Crystal, Symmetry, Case, Method, Remark, Result
diffusion of the pair of substitutional Sb and a vacancy on Si sites along the (211) twin boundary in C11b MoSi2, -, -, r2SCAN meta-GGA, not checked against measurements, migration barrier (along [1-20]) 2.01 eV; migration barrier (along [21-5]) 2.01 eV; migration barrier in the easiest direction minus the bulk's 1.04 eV
InP (indium phosphide), -, "Cᵢ migration, path: the lowest for long-range travel, charge 0", HSE06 hybrid DFT, a change of spin could lower the barrier, migration barrier 1.32 eV
NbC (niobium carbide), Fm3̄m, Agᵢ migration, r2SCAN meta-GGA, not checked against measurements, "migration barrier (in all three dimensions) 3.03 eV; solution energy at the highest saddle (against bulk Ag) 12.00 eV; energy of the true interstitial above the lowest form, where it takes a host atom's site 1.15 eV; migration barrier as a true interstitial, never resting on a host atom's site 1.88 eV"
diffusion of the interstitial C in bulk RhAl, -, -, DFT (PBEsol), the same calculation in r2SCAN missed its lab check, migration barrier 0.53 eV
diffusion of the interstitial H in bulk fluorite CoSi2, -, -, RPBE, not checked against measurements, migration barrier 0.21 eV
rutile tin dioxide, -, "Sbᵢ migration, path: the lowest for long-range travel along one line, charge +3", DD-r2SCAN, not checked against measurements, migration barrier 1.67 eV; migration volume (positive if pressure raises the barrier) -2.8 Å³; slope of the migration barrier with tensile biaxial strain in the (001) plane 183 meV/%; slope of the migration barrier with tensile strain under uniaxial stress along [100] 36 meV/%
NbAl3, I4/mmm, "Si migration by the vacancy mechanism, on Al's site, paired with a vacancy of Al", r2SCAN meta-GGA, not checked against measurements; activation energies built on it missed their lab check, migration barrier (within the (001) plane) 1.25 eV; upper bound on the migration barrier (in all three dimensions) 1.45 eV; top of the highest hop in which the guest moves (above the lowest guest-vacancy pair) 1.20 eV
Si adatom on the C49-type TiSi₂(110) surface terminated by Si atoms, -, top atoms shifted to the lowest form found in the cut's own cell, RPBE, the same calculation in r2SCAN missed its lab check on pure metals' adatoms; its lowest form is Si vacancy plus 2 × Si adatom; a lower path may exist; may depend on the cell's size; uses lower magnetic states in which it wasn't relaxed; this form of the face wouldn't be stable in equilibrium, migration barrier (along [001]) 0.83 eV; migration barrier counted from the lowest metastable state on its path (along [001]) 0.38 eV; saddle-point energy relative to the unreconstructed defect (along [001]) 0.70 eV; migration barrier (across [001]) 1.10 eV; migration barrier counted from the lowest metastable state on its path (across [001]) 1.01 eV; saddle-point energy relative to the unreconstructed defect (across [001]) 0.97 eV
the Si adatom on Pd-terminated Fe2P-type Pd2Si(11-20), -, "ideal cut, lowest-energy termination", DFT (PBEsol), "the same calculation in r2SCAN missed its lab check on pure metals' adatoms; a lower path may exist; no saddle was resolved above the path's highest minimum; the saddle point is unconfirmed; this ideal face wouldn't be stable in equilibrium; the crystal distorts easily, so it may depend on the cell", "migration barrier (along [001]) 0.88 eV; activation energy of diffusion, formation plus migration (along [001], stoichiometric crystal at 300 °C) 1.43 eV; migration barrier counted from the lowest metastable state on its path (along [001]) 0.35 eV; migration barrier (across [001]) 1.18 eV; activation energy of diffusion, formation plus migration (across [001], stoichiometric crystal at 300 °C) 1.73 eV"
IrO₂ (iridium oxide), P4₂/mnm, Liᵢ migration, PBEsol on r2SCAN geometries, not checked against measurements, migration barrier (along [001]) 0.21 eV; migration barrier (in all three dimensions) 2.01 eV; solution energy at the highest saddle (against bulk Li) -0.96 eV
ZrB2, P6/mmm, Sn migration by the interstitial mechanism, r2SCAN meta-GGA, not checked against measurements; a lower path may be missing, "migration barrier (within the (001) plane) 3.66 eV; upper bound on the migration barrier (in all three dimensions) 6.55 eV; migration barrier as a true interstitial, never resting on a host atom's site 2.22 eV"
W2C, P-31m, Zn migration by the interstitial mechanism, RPBE on r2SCAN geometries, not checked against measurements, migration barrier (within the (001) plane) 1.52 eV; migration barrier (in all three dimensions) 2.68 eV; solution energy at the highest saddle (against bulk Zn) 5.88 eV
3C-silicon carbide, -, "Ptᵢ migration, path: the lowest for long-range travel, charge +2", HSE06 hybrid DFT, not checked against measurements, migration barrier 2.02 eV
TaN (tantalum nitride), P6̄2m, "vacancy-mediated Ir diffusion, on Ta's site, paired with a vacancy of Ta", r2SCAN meta-GGA, not checked against measurements; activation energies built on it missed their lab check, migration barrier (along [001]) 3.50 eV; upper bound on the migration barrier (in all three dimensions) 4.82 eV; top of the highest hop in which the guest moves (above the lowest guest-vacancy pair) 1.42 eV
Ta₂C (tantalum hemicarbide), P3̄m1, Cdᵢ migration, RPBE on r2SCAN geometries, not checked against measurements, "migration barrier (within the (001) plane) 3.29 eV; upper bound on the migration barrier (in all three dimensions) 3.84 eV; solution energy at the highest saddle (against bulk Cd) 11.80 eV; energy of the true interstitial above the lowest form, where it takes a host atom's site 0.49 eV; migration barrier as a true interstitial, never resting on a host atom's site 2.94 eV"
Ta, Im-3m, "Cd migration by the vacancy mechanism, on Ta's site, paired with a vacancy of Ta", RPBE on r2SCAN geometries, not checked against measurements, migration barrier (in all three dimensions) 0.87 eV; top of the highest hop in which the guest moves (above the lowest guest-vacancy pair) 0.70 eV; solute-vacancy binding energy (positive if they attract) 0.27 eV